DFT results

| Formula | Space group | Case | Theory | Remark | Formation energy [eV per atom] |
|---|---|---|---|---|---|
| C4OZr5 | R-3m | - | r²SCAN+D3(BJ)-ATM | - | -1.46 |
| Sc2BiSe | R3m | - | MS1 | - | -1.14 |
| Cu6MgGe | Cmmm | Cmmm order | PET-OMat-S (machine-learned potential) | - | -0.03 |
| In4Se4Sn | Pa-3 | - | r²SCAN | - | -0.61 |
| MnPtCu2 | P4/mmm | - | LDA | - | -0.04 |
| PbSe2Zn | C2/m | - | r²SCAN | - | -0.53 |
| C2TaTi3Tl2 | P3m1 | - | PET-MAD-S 1.6 (machine-learned potential) | - | -0.63 |
| Co4NiSi9W | R3m | - | r²SCAN | - | -0.34 |
| CoLu3O | R-3c | - | r²SCAN | - | -1.30 |
| Mg3Hg3Se5Te | C2/m | - | r²SCAN | - | -0.68 |
| Mn2B2Ge | Cmmm | - | r²SCAN | doubtful: it includes the strain energy of another functional's geometry | 0.03 |
| AgCoNb5V | Pmm2 | - | PET-OMat-S (machine-learned potential) | - | 0.14 |
| Fe2Cu3Ge | P63/mmc | - | r²SCAN | - | 0.15 |
| In2B2N3P | Imm2 | - | AM05 | doubtful: it includes the strain energy of another functional's geometry | -0.03 |
| As4Ba2In2Sr | C2/m | - | r²SCAN | - | -1.06 |
| Pd6Cu | R-3 | - | PET-MAD-S 1.6 (machine-learned potential) | - | -0.04 |